Simulation summary

a polycrystalline fcc Rh interconnect line with a 1 nm nonconducting liner, trench twice as deep as wide, 295 K, diffuse walls, no grain boundaries
functional: r²SCAN + a Boltzmann-Landauer line model
remark: not checked against measurements; some of the line model's inputs missed their lab checks; the functionals differ widely on the bulk resistivity
R_line per unit length at trench CD = 12 nm: 290 Ω/μm

CsCl-type RuAl polycrystalline interconnect with a 1 nm dielectric liner, trench twice as deep as wide, 295 K, diffuse walls, grain length three times the conductor's width
functional: PBEsol + a Boltzmann-Landauer line model
remark: not checked against measurements; some of the line model's inputs missed their lab checks; the grain boundaries' resistance may not be converged; a grain boundary is taken without spin, though a magnetic state lies lower; another form of a grain boundary would change it
R_line per unit length at trench CD = 12 nm: 654 Ω/μm

MnP-type NiSi polycrystalline interconnect with a 1 nm dielectric liner, trench twice as deep as wide, 295 K, diffuse walls, grain length a third of the conductor's width
functional: PBEsol + a Boltzmann-Landauer line model
remark: not checked against measurements; some of the line model's inputs missed their lab checks; the grain boundaries' resistance may not be converged; the grain boundaries' resistance may depend on the cell
R_line per unit length at trench CD = 12 nm: 3450 Ω/μm

polycrystalline θ-CuAl2 interconnect line with a 1 nm nonconducting liner, trench twice as deep as wide, 295 K, diffuse walls, grains as long as the conductor is wide
functional: PBEsol + a Boltzmann-Landauer line model
remark: not checked against measurements; some of the line model's inputs missed their lab checks; the grain boundaries' resistance may not be converged
R_line per unit length at trench CD = 8 nm: 3070 Ω/μm
R_line per unit length at trench CD = 10 nm: 1450 Ω/μm
R_line per unit length at trench CD = 15 nm: 413 Ω/μm
R_line per unit length at trench CD = 20 nm: 180 Ω/μm
R_line per unit length at trench CD = 50 nm: 16.4 Ω/μm
R_line per unit length at trench CD = 12 nm: 814 Ω/μm

a polycrystalline fcc Au interconnect line with a 1 nm nonconducting liner, trench twice as deep as wide, 295 K, diffuse walls, grain length three times the conductor's width
functional: PBEsol+SOC + a Boltzmann-Landauer line model
remark: not checked against measurements; some of the line model's inputs missed their lab checks; the grain boundaries' resistance may not be converged; the grain boundaries' resistance may depend on the cell
R_line per unit length at trench CD = 12 nm: 413 Ω/μm

CsCl-type RhAl polycrystalline interconnect with a 1 nm dielectric liner, trench twice as deep as wide, 295 K, diffuse walls, grain length a third of the conductor's width
functional: LAK + a Boltzmann-Landauer line model
remark: not checked against measurements; some of the line model's inputs missed their lab checks; the grain boundaries' resistance may not be converged
R_line per unit length at trench CD = 12 nm: 6670 Ω/μm

polycrystalline bcc Mo interconnect line with a 1 nm nonconducting liner, trench twice as deep as wide, 295 K, diffuse walls, grains as long as the conductor is wide
functional: LAK + a Boltzmann-Landauer line model
remark: not checked against measurements; some of the line model's inputs missed their lab checks; the grain boundaries' resistance may not be converged
R_line per unit length at trench CD = 8 nm: 3410 Ω/μm
R_line per unit length at trench CD = 10 nm: 1630 Ω/μm
R_line per unit length at trench CD = 15 nm: 470 Ω/μm
R_line per unit length at trench CD = 20 nm: 208 Ω/μm
R_line per unit length at trench CD = 50 nm: 19.8 Ω/μm
R_line per unit length at trench CD = 12 nm: 918 Ω/μm

polycrystalline C11b MoSi2 interconnect line with a 2 nm nonconducting liner, trench twice as deep as wide, 295 K, diffuse walls, grains as long as the conductor is wide
functional: LAK + a Boltzmann-Landauer line model
remark: not checked against measurements; some of the line model's inputs missed their lab checks; the grain boundaries' resistance may depend on the cell; the grain boundaries' resistance may not be converged
R_line per unit length at trench CD = 10 nm: 68600 Ω/μm
R_line per unit length at trench CD = 15 nm: 13500 Ω/μm
R_line per unit length at trench CD = 20 nm: 4790 Ω/μm
R_line per unit length at trench CD = 50 nm: 250 Ω/μm

polycrystalline C11b WSi2 interconnect line with a 1 nm nonconducting liner, trench twice as deep as wide, 295 K, diffuse walls, no grain boundaries
functional: PBEsol+SOC + a Boltzmann-Landauer line model
remark: not checked against measurements; some of the line model's inputs missed their lab checks
R_line per unit length at trench CD = 12 nm: 2050 Ω/μm